DFT results

m-hafnia, sulfur substituting for oxygen adjacent to interstitial oxygen, charge -2, on the O site with 3 Hf at 2.04 to 2.14 Å, atom: S with 5 Hf at 2.40 to 3.07 Å and 9 O at 2.60 to 3.01 Å, part of the defect / PBEsol ΔSCF on r2SCAN geometries (remark: such values missed their lab check, which had only other elements) / core-level S 2p binding-energy shift (relative to S on O's site at charge 0) -0.47 eV
2H-tungsten disulphide, carbon substituting for sulfur, 2H polytype, at the measured lattice, charge -2, atom: S with 3 W at 2.42 to 2.43 Å and 1 C at 2.80 Å, 2.8 Å from the defect / PBEsol ΔSCF on r2SCAN geometries (remark: such values missed their lab check, which had only other elements) / core-level S 2p binding-energy shift (relative to the perfect crystal) -1.19 eV
diamond cubic silicon (space group Fd-3m, No. 227), indium substitutional adjacent to a sulfur substitutional, charge +1, atom: S with 3 Si at 2.35 to 2.36 Å and 1 In at 2.73 Å, part of the defect / PBEsol ΔSCF on r2SCAN geometries (remark: such values missed their lab check, which had only other elements; one k-point can split like atoms by about 0.3 eV; less sure, as charge may have moved towards the hole) / core-level S 2p binding-energy shift (relative to S on Si's site at charge 0) 0.73 eV
2H-molybdenum disulphide (space group P63/mmc, No. 194), titanium substituting for molybdenum, 2H polytype, at the measured lattice, charge -2, atom: S with 1 Ti at 2.40 Å and 2 Mo at 2.41 Å, 2.4 Å from the defect / r2SCAN ΔSCF (remark: such values missed their lab check, which had only other elements) / core-level S 2p binding-energy shift (relative to the perfect crystal) -1.32 eV / initial-state part of the S 2p shift (relative to the perfect crystal) -1.35 eV / final-state (screening) part of the S 2p shift (relative to the perfect crystal) 0.03 eV
a-Al2O3 on monolayer MoS2, S atom (bonded to 1 O at 1.53 Å and 3 Mo at 2.37 to 2.39 Å; 1.5 Å from the defect's centre; 1.3 Å into the monolayer MoS2 from the interface) at an O dangling bond (backed by one Al) (charge +1; 0.2 Å into the amorphous Al2O3 from the interface) in a stack / r2SCAN ΔSCF on HSE06+D3(BJ) geometries (remark: atoms' shifts narrowly missed their lab check; one small model of the interface; atoms move off their sites) / core-level S 2p binding-energy shift (relative to the same atom without the defect) 2.81 eV
α-quartz silicon dioxide (space group P3221, No. 154), gallium substituting for silicon adjacent to sulfur substituting for oxygen, charge -1, atom: S with 1 Si at 2.04 Å and 1 Ga at 2.20 Å, part of the defect / r2SCAN ΔSCF (remark: such values missed their lab check, which had only other elements) / core-level S 2p binding-energy shift (relative to S on O's site at charge 0) -1.50 eV / initial-state part of the S 2p shift (relative to S on O's site at charge 0) -1.35 eV / final-state (screening) part of the S 2p shift (relative to S on O's site at charge 0) -0.15 eV
wurtzite zinc(II) oxide, sulfur substituting for oxygen adjacent to interstitial zinc, charge +2, atom: S with 5 Zn at 2.28 to 2.40 Å, part of the defect / r2SCAN ΔSCF (remark: such values missed their lab check, which had only other elements) / core-level S 2p binding-energy shift (relative to S on O's site at charge 0) 1.26 eV / initial-state part of the S 2p shift (relative to S on O's site at charge 0) 1.38 eV / final-state (screening) part of the S 2p shift (relative to S on O's site at charge 0) -0.12 eV
wurtzite gallium(III) nitride, sulfur substituting for nitrogen adjacent to a gallium vacancy, charge -2, atom: S with 3 Ga at 2.24 to 2.25 Å, part of the defect / r2SCAN ΔSCF (remark: such values missed their lab check, which had only other elements) / core-level S 2p binding-energy shift (relative to S on N's site at charge +1) -1.89 eV / initial-state part of the S 2p shift (relative to S on N's site at charge +1) -1.84 eV / final-state (screening) part of the S 2p shift (relative to S on N's site at charge +1) -0.05 eV
h-BN on monolayer MoS2, S atom (bonded to 3 Mo at 2.39 Å; 1.5 Å into the monolayer MoS2 from the interface) in a stack / HSE06 ΔSCF on HSE06+D3(BJ) geometries (remark: atoms' shifts narrowly missed their lab check; one small model of the interface) / core-level S 2p binding-energy shift (relative to the mean line inside the monolayer MoS2) 0.00 eV
C (space group Fd-3m), S on C's site next to interstitial H, charge +1, atom: S with 1 H at 1.28 Å and 4 C at 1.71 to 1.80 Å, part of the defect / r2SCAN ΔSCF (remark: such values missed their lab check, which had only other elements) / core-level S 2p binding-energy shift (relative to S on C's site at charge +2) -2.50 eV / initial-state part of the S 2p shift (relative to S on C's site at charge +2) -2.58 eV / final-state (screening) part of the S 2p shift (relative to S on C's site at charge +2) 0.08 eV
a-HfO2 on monolayer WS2, S atom (bonded to 3 W at 2.39 to 2.40 Å; 1.6 Å into the monolayer WS2 from the interface) in a stack / HSE06 ΔSCF on HSE06+D3(BJ) geometries (remark: atoms' shifts narrowly missed their lab check; one small model of the interface) / core-level S 2p binding-energy shift (relative to the mean line inside the monolayer WS2) 0.00 eV
4H-silicon carbide, sulfur substituting for silicon, 4H polytype, charge +2, on the Si site with 4 C at 1.88 to 1.89 Å, atom: S with 4 C at 1.80 Å, part of the defect / HSE06 ΔSCF on r2SCAN geometries (remark: such values missed their lab check, which had only other elements) / core-level S 2p binding-energy shift (relative to S on C's site at charge +2) 3.29 eV
amorphous SiO2 on monolayer MoS2, S atom (bonded to 3 Mo at 2.39 Å; 1.5 Å into the monolayer MoS2 from the interface) in a stack / HSE06 ΔSCF on HSE06+D3(BJ) geometries (remark: atoms' shifts narrowly missed their lab check; one small model of the interface) / core-level S 2p binding-energy shift (relative to the mean line inside the monolayer MoS2) 0.01 eV
β-Ga2O3 (space group C2/m), S on O's site next to interstitial O, charge 0, on the O site with 3 Ga at 1.84 to 1.94 Å, atom: S with 1 O at 1.55 Å and 3 Ga at 2.25 to 2.30 Å, part of the defect / HSE06 ΔSCF on r2SCAN geometries (remark: such values missed their lab check, which had only other elements) / core-level S 2p binding-energy shift (relative to S on O's site at charge 0) 2.57 eV